PBEsol on HSE06 geometries gives platinum on the gallium site (Pt_Ga) in wurtzite GaN (charge +2, spin 1/2, about Cs symmetry, nucleus: Ga with 4 N at 1.92 to 2.01 Å, 3.21 Å from the atom with the most spin, mean of 4 alike) a C_Q(⁶⁹Ga) of 24.4 MHz and a N↑ − N↓ in the atom's Voronoi cell of 0.000 electrons.

r2SCAN+rVV10 gives MoO2Cl2 adsorbed on tetragonal SrTiO3(001) with a hydroxylated SrO termination carrying 3.3 OH shared between two Sr atoms and 3.3 lattice OH per square nanometre (coverage 0.83 per nm², intact) (remark: the real surface's reconstruction is left out; the surface is metastable, as it has a lower form; at best metastable, as a reacted form is lower in r2SCAN+rVV10) a surface deformation energy of 1.90 eV, an adsorbate distortion energy of 2.80 eV, a ΔE_int of the deformed adsorbate and slab of -8.13 eV, a nonlocal dispersion component of E_ads of -0.49 eV, a change in vibrational zero-point energy (ZPE) due to adsorption of 0.03 eV and a highest harmonic vibrational frequency of the adsorbate of 930 1/cm.

a collision-limit estimate on r2SCAN-D4//PBE0-D3(BJ) with Lindemann falloff predicts that the gas-phase reaction Cu(P(CH3)3)Cp → CuCp + P(CH3)3 (remark: not checked against measurements) has a decadic logarithm of the maximum rate coefficient in s⁻¹ at 300 °C in 100 Pa of N2 of -5.7.

RPBE ΔSCF on r2SCAN+rVV10 geometries predicts that a C atom (in CH3; bonded to 3 H, and to Pd of the surface) of the adsorbed product of the step AlMe3 → AlMe2* + Me* on bare Pd(111) (coverage 0.95 per nm²) (remark: not checked against measurements; the product may have lower forms) has a ΔBE(C 1s) vs. C bonded to 3 H and Al in AlMe3(g) (adsorbate-free surface work function added) of -1.35 eV.

HSE06 on r2SCAN geometries predicts that an O atom (bonded to 2 In and 1 Ga; 2.69 Å from the defect) (the higher in coupling of 2 such) at an O vacancy holding two H (charge 0; as two H on metals; the missing O was bonded to 3 In and 1 Ga; nearest metals In at 1.9 Å, In at 2.1 Å, Ga at 2.4 Å, In at 2.5 Å and In at 3.9 Å) in amorphous oxide of In and Ga in the atomic ratio 1:1 (remark: such values missed their lab check; a learned potential made the glass) has a ¹⁷O C_Q of 4.64 MHz.

HSE06 ΔSCF on r2SCAN+rVV10 geometries gives a C atom (in C3H9O4Si; bonded to 3 H and Si) of the adsorbed product of the step O-SiMe2(OMe)* + O3 → O-SiMe(OMe)(OOOMe)* (earlier: SiMe2(OMe)2 binds at O-H and loses OMe as MeOH) on α-cristobalite SiO2(101) slab with single (Q3) silanols at a coverage of 4.9 nm⁻² (coverage 0.61 per nm²) (remark: its lab check passed, but had no case like this; the product may have lower forms) a binding energy E_b of the carbon 1s level with respect to the vacuum level of the surface without adsorbates (calibrated to one measured line) of 290.35 eV.

DFT-PBEsol gives the band of the O-H stretch of weakly hydrogen-bonded OH bonded to Ga (one mode per cell) at the reacting site after the step O-H* + MoO2Cl2 → O-MoO2Cl* + HCl on OH/H-terminated GaAs(110) (one OH on each surface Ga, one H on each surface As) (1.4 nm² cell) (remark: the product may have lower forms) a mean internuclear distance r of the bonds taking part in the stretch of 0.986 Å.

TASK gives interstitial O near the interface of SiO2 on Si(110) (1.7 Å into the Si from interface 1, bonded to 2 Si at charge 0, bonded to 2 Si at charge -2) (remark: one site in one model; shallow levels aren't counted; the defect moves or rebonds away from this site) a stable charge state throughout the Si band gap of 0.00 e.

DFT-r2SCAN gives an O atom (bonded to 1 In and 3 Zn; 3.00 Å from the defect) at an O vacancy (charge 0; the missing O was bonded to 4 Zn; nearest metals Zn at 1.5 Å, Zn at 1.6 Å, Zn at 1.7 Å, Zn at 2.9 Å and Zn at 3.2 Å) in In-Ga-Zn oxide (amorphous, 5:1:6 metal atomic ratio) (remark: not checked against measurements; a learned potential made the glass; with the core hole its sign may differ) an initial-state O 1s core-level shift (CLS) from the mean O binding energy in the defect-free film of 0.03 eV and an initial-state ΔBE(O 1s) vs. the same atom without the defect of 0.17 eV.

HSE06 ΔSCF on r2SCAN geometries predicts that a vacancy–lithium defect pair (V_N–Li_Al) in wurtzite AlN (#186) (charge +1, atom: N with 3 Al at 1.81 to 1.84 Å and 1 Li at 1.92 Å, 1.9 Å from the defect) (remark: such values missed their lab check) has a N 1s binding energy shift with respect to the pristine bulk of -0.87 eV.

HSE06 (partly with r2SCAN force constants) + T-matrix and Boltzmann transport predicts that iron on the silicon site (Fe_Si) in 4H-CSi (4H polytype, hexagonal (h) Si site, charge +2, 2 unpaired electrons, no free-carrier scattering, 1e20 defects/cm³) (remark: the same calculation in r2SCAN missed its lab check on dopants that give free carriers; leaves out scattering by the defect's spin or reorientation; from a small supercell, whose images affect the defect strongly) has an avg. phonon-defect scattering rate (ΔM only, f = 2 THz) of 0.076 ns⁻¹, an avg. phonon-defect scattering rate (ΔM only, f = 3 THz) of 0.44 ns⁻¹, an avg. phonon-defect scattering rate (ΔM only, f = 4 THz) of 1.8 ns⁻¹, an avg. phonon-defect scattering rate (ΔM only, f = 6 THz) of 22 ns⁻¹, an avg. phonon-defect scattering rate (ΔM only, f = 8 THz) of 99 ns⁻¹ and an avg. phonon-defect scattering rate (ΔM only, f = 12 THz) of 46 ns⁻¹.

DFT-r2SCAN gives Zn on Si's site near the interface of pseudomorphic Si0.75Ge0.25 on Si(001) (2.0 Å into the Si from interface 1, at a site bonded to 4 Si, Fermi level at the VBM of Si0.75Ge0.25, against hcp Zn and Si) (remark: one site in one model; a charge may be bound only by the small cell; not checked against measurements) a formation energy (q = +1) of 2.18 eV.

CCSD(T)//ωB97X-D3(BJ) predicts that the gas-phase oxidative addition Rh(C2H4)Cp + HF → RhH(C2H4)CpF (remark: the same calculation in ωB97M-V missed its lab check on transition metals' reaction enthalpies) has a molar reaction enthalpy Δ_rH at T = 298 K of -45.8 kJ mol⁻¹.

r2SCAN+rVV10 gives polar orthorhombic (Pca21) HfO2 with Be on 3.12% of the cation sites and compensating vacancies on 1.56% of the O sites ((001) film at -2% biaxial strain, one quasi-random Hf31BeO63 cell, uniform polarization reversal through the tetragonal structure) (remark: the tetragonal structure is distorted) a mean anion displacement relative to the cations of 0.561 Å and a Z* of an anion averaged over its travel of -2.03 e.

r2SCAN ΔSCF on HSE06 geometries gives an O atom (bonded to 1 H at 0.97 Å and 2 Hf at 2.13 to 2.18 Å; bonded to the added H; 4.4 Å into the amorphous HfO2 from the interface) at an O vacancy with added H (charge +3; 5.1 Å into the amorphous HfO2 from the interface) in a stack of amorphous HfO2 film on amorphous InGaZn4O7 (remark: atoms' shifts narrowly missed their lab check; one small model of the interface; includes a wider rearrangement of the stack; atoms move off their sites; the passivant doesn't stay bonded at the defect; the defect has rebonded away from its first site) an O 1s binding energy shift relative to the average inside the defect-free amorphous HfO2 of 2.20 eV.

DFT-r2SCAN gives the 10 O atoms (those within 4 Å of the defect) at an O vacancy (charge 0; the missing O was bonded to 1 In, 1 Ga and 1 Zn; nearest metals In at 1.3 Å, Ga at 1.7 Å, Zn at 3.2 Å, In at 3.4 Å and Zn at 3.5 Å) in In-Ga-Zn oxide (amorphous, 1:2:1 metal atomic ratio) (remark: not checked against measurements; a learned potential made the glass; includes a lasting rearrangement of the glass) a mean initial-state ΔE_B(O 1s) relative to the same atoms with no defect of 0.02 eV.